Crystal, Space group, System, Theory, Remark, "b-direction κ_ph at room temperature from the Peierls–Boltzmann equation at the r²SCAN level, with one element assigned a different atomic mass [W/m·K]", "Lattice thermal conductivity along the c axis at room temperature (BTE, r2SCAN, one element's mass modified) [W/m·K]"
InOSc₂, "P6₃/mmc, #194", "temperature: 300, mass of: O, mass: 45.0", "Boltzmann equation in r²SCAN, with O's mass set to 45", "without scattering by electrons; metallic, and in good metals electrons carry most of the heat; the lattice part leaves out scattering by electrons, so may be too high", 10.94, 6.21